Calculations on W on In's site with added H (charge +3; spin moment 1 μB; 7.0 Å into the amorphous In3GaZn2O8 from the interface; nearest its centre are O at 1.0 Å, H at 1.5 Å and W at 1.5 Å) in a stack of amorphous Al2O3 on amorphous In3GaZn2O8 with PBEsol on HSE06 geometries (remark: atoms' shifts narrowly missed their lab check; one small model of the interface; includes a wider rearrangement of the stack) yield a defect-induced initial-state In 3d binding-energy shift for one atom 2.8 Å from the defect center (2nd highest value among 3 site types at that distance) of 0.93 eV, an initial-state ΔBE(In 3d) due to the defect (single atom, highest ΔBE of 3 site types 2.8 Å from defect center) of 1.00 eV, a change in O 1s binding energy on introducing the defect (initial-state model, single atom, lower in value of 2 kinds of site 2.9 Å from the defect centre) of 0.67 eV, a defect-induced initial-state O 1s binding-energy shift for one atom 2.9 Å from the defect center (higher-valued of 2 site types at that distance) of 1.60 eV, an initial-state Zn 2p XPS shift produced by the defect at a single atomic site 3.4 Å from its center of 1.13 eV and an initial-state O 1s XPS shift produced by the defect at a single atomic site 3.4 Å from its center of 0.85 eV.
With PBEsol on HSE06 geometries, we obtain for Al on Zn's site with added H (charge +2; 3.6 Å into the amorphous InGaZn4O7 from the interface; nearest its centre are Al at 1.4 Å, H at 1.4 Å and O at 1.7 Å) in a stack of a-HfO2/a-InGaZn4O7 stack (remark: atoms' shifts narrowly missed their lab check; one small model of the interface) an initial-state In 3d XPS shift produced by the defect at a single atomic site 2.9 Å from its center of 0.38 eV, an initial-state Zn 2p XPS shift produced by the defect at a single atomic site 2.9 Å from its center of 0.21 eV, an initial-state O 1s XPS shift produced by the defect at a single atomic site 3.1 Å from its center of 0.48 eV, an initial-state O 1s XPS shift produced by the defect at a single atomic site 3.3 Å from its center of 0.21 eV, an initial-state Ga 2p XPS shift produced by the defect at a single atomic site 3.4 Å from its center of 0.52 eV and an initial-state Zn 2p XPS shift produced by the defect at a single atomic site 3.6 Å from its center of 0.48 eV.